First-principles data

We ran PBEsol ΔSCF on r²SCAN+rVV10 geometries on a C atom (bonded to H, 2 C and Hf; one of 5 alike) of intact adsorbed HfCp(NMe2)3 on clean (111) surface of copper (adsorbate coverage of 0.67 per nm²) (remark: not checked against measurements; a charge-transfer final state, so the main line may lie higher) and found that its core-level C 1s binding-energy shift (relative to C bonded to H, 2 C and Hf in gaseous HfCp(NMe2)3, after adding the adsorbate-free surface's work function) is 0.26 eV.
We ran RPBE ΔSCF on r²SCAN+rVV10 geometries on a surface Ru atom (bonded to 6 Al and 4 Ru, and to I of the adsorbate; 0.1 Å above the adsorbate-free surface's top heavy atom; one of 4 alike) beside intact adsorbed SiI4 on pristine RuAl (110) facet (adsorbate coverage of 1.00 per nm²) (remark: its lab check passed, but had no case like this; its calibration, in a metal, may not carry over; at best metastable, as a reacted form is lower) and found that its BE(Ru 3d5/2) relative to the Fermi edge with single-line experimental calibration is 278.68 eV.